First-principles data

GaTi2 [I4/mmm] | PBEsol | calculated electronic band gap 0.00 eV